DFT results

| Formula | System | Method | Remark | Result |
|---|---|---|---|---|
| bare W(110) | reaction HfCp(NMe2)3 → C11H22HfN3* + H* (by C-H scission; HfCp(NMe2)3 = (cyclopentadienyl)tris(dimethylamido)hafnium) at a full inhibitor layer of butyl(dimethylamino)dimethylsilane (bound by SiMe2(nBu)(NMe2) → SiC8H20N* + ½ H2; 2.0 per nm²), less one molecule per cell,, 1.48 nm² cell | optB88-vdW//r²SCAN+rVV10 | not checked against measurements | reaction energy (from the separated reactants to the adsorbed products) -1.83 eV |
| the reaction CH2CHCH* → CHCHCH* + H* on Al/Rh-terminated RhAl(110) | - | rev-vdW-DF2 | not checked against measurements | reaction energy (each species adsorbed separately) 0.03 eV |